atomic Cl adsorbed on α-cristobalite SiO2(101) with 4.9 Si-CH3 per nm², coverage 0.61 per nm², reacted: on 1 Si, CH3 came loose from the slab, and in the surface 1 Si-C bond opened | r2SCAN+rVV10 (remark: not checked against measurements; other products may be lower) | reactive chemisorption energy, gas-phase reference (negative = exothermic) -1.23 eV